Computed values

Ag4In4TiZr3 (No. 215) by DFT-HSE06 => formation energy from the elements -0.04 eV atom⁻¹
MgSSe4Zn4 (No. 119), +2% uniaxial strain parallel to [001] by DD-r2SCANH => computed bandgap 3.16 eV
Cs2ZnTiTe4 (I-42m) by PET-OMat-S (machine-learned potential) => volume 38.9 A^3/atom
Br3CsPd (No. 12) by DFT-HSE06 => lattice parameter a 7.739 Å, b lattice parameter 10.95 Å, unit-cell edge length c 9.476 Å, volumetric mass density 3.993 g cm⁻³, average distance from each atom to its closest neighbor 2.692 Å, cell angle beta (conventional cell) 96.86 degrees